First-principles data

- intermediate (IM) on the aqueous-phase pathway for Y–O bond breaking by HF in the Y(OH)2(H2O)-OY(OH)2(H2O) cluster model of Y2O3, 3 further explicit waters, etchant at 1 mol/L, a path on which the metal first binds the new group; at this point: with the bond whole and a new group other than water on the metal: B3LYP-D4/C-PCM angle subtended at the central atom by the added group and the leaving group 153 degrees